DFT results

| Formula | Space group | System | lab value | Theory | Remark | Static εr |
|---|---|---|---|---|---|---|
| tetragonal RbKCa2P2 | P4mm | - | - | PBEsol | - | 14.4 |
| tetragonal YInGa2N4 | I-4 | -2.4% (001) biaxial strain | - | r2SCAN | - | 11.6 |
| trigonal CsYCdCl6 | P312 | - | - | PBEsol | - | 6.7 |
| BaSrNBr | R3m | - | - | PBEsol | - | 16.8 |
| tetragonal Al2S2Te | I41md | - | - | LDA | - | 8.7 |
| ZnS | I4/m | - | ZnS (sphalerite, F-43m): static permittivity 8.3 (at 10^12 Hz) | r2SCAN | - | 7.5 |
| Rb2InAlS4 | P2/m | - | - | r2SCAN | - | 12.3 |
| Cs2PdH6 | Fm-3m | at 3 GPa | - | PBEsol+D3(BJ) | - | 5.3 |
| RbCdAlBr6 | P312 | - | - | r2SCAN | - | 6.7 |
| rhombohedral Rb4SeTe | R-3m | - | - | r2SCAN+D3(BJ) | - | 5.5 |
| CsInO2 | R-3m | - | - | PBEsol | - | 14.6 |
| triclinic AlSb3Nb4O16 | P1 | - | - | PBEsol | doubtful: the cell isn't fully relaxed | 32.1 |
| orthorhombic Mg4STe3 | Amm2 | - | - | PBEsol | - | 8.0 |
| cubic GaNbO4 | F-43m | +1.5% strain along the [110] axis, no transverse cell relaxation | - | PBEsol | - | 4.3 |
| SrHfN2 | P4/nmm | on the lattice of BaHfN2 | - | r2SCAN | - | 39.7 |
| CaAg2S2 | P-3m1 | - | - | PBEsol | doubtful | 15.7 |
| rhombohedral Ca2LaTaO6 | R-3 | - | Ca(La0.5Ta0.5)O3 (alloy, perovskite, P21/c): static permittivity 23 (ceramic, microwave frequency) | r2SCAN | - | 28.8 |
| orthorhombic K3RbF4 | Cmmm | - | - | r2SCAN | - | 5.8 |
| tetragonal Rb2KTcO4 | I-4 | - | - | r2SCAN+D3(BJ)-ATM | - | 8.0 |
| orthorhombic CdMgSTe | Pmm2 | -0.75% (100) biaxial strain | - | r2SCAN | - | 8.5 |
| triclinic RbB3S5 | P1 | - | - | r2SCAN | - | 5.7 |
| monoclinic ScInAl2N4 | Cm | - | - | PBEsol | - | 54.9 |
| monoclinic NaAgF2 | P21/m | ε_[100] = +1%, uniaxial | - | r2SCAN+D3(BJ) | - | 8.4 |
| hexagonal MgMoN2 | P63/mmc | ε_[0001] = +2%, uniaxial | - | r2SCAN | - | 15.5 |
| orthorhombic Mg2CdZnTe4 | Pmm2 | - | - | r2SCAN+D3(BJ)-ATM | - | 8.8 |
| monoclinic Mg6TeS5 | Cm | - | - | r2SCAN | - | 6.6 |
| rhombohedral BaSr2H3O3Br3 | R3 | - | - | r2SCAN+D4 | - | 8.1 |
| orthorhombic NaIn2I3 | Immm | - | - | PBEsol | - | 17.3 |
| tetragonal AgAl3As2Te2 | P-4m2 | - | - | PBEsol | doubtful | 11.6 |
| monoclinic CsKSn2O3 | C2 | with the lattice vectors of CsKPb2O3 | - | PBEsol | - | 11.4 |
| tetragonal SnGe3S8 | P-4 | - | - | PBEsol | - | 9.5 |
| Na2CdTiO4 | I-4 | - | - | r2SCAN+D3(BJ) | - | 6.6 |